rhombohedral Pb₄ZnS₂Se₃ in R-3m, rhombohedral by optB88-vdW => harmonic average of the effective mass of holes over crystal directions 0.140 mₑ
tetragonal ZrIr₂Au in P4/mmm, tetragonal by revTPSS => average DOS within approximately ±0.2 eV of the Fermi level 0.753 states/eV per atom, mean carrier speed at the Fermi energy 3.372 10⁵ m/s
monoclinic SrAuSe₂ in C2/m, monoclinic by MACE-MPA-0 (machine-learned potential) => formation energy from the elements -1.01 eV atom⁻¹
tetragonal CaRhFeGe₂ in I-4m2, tetragonal by TASK => calculated band gap 0.00 eV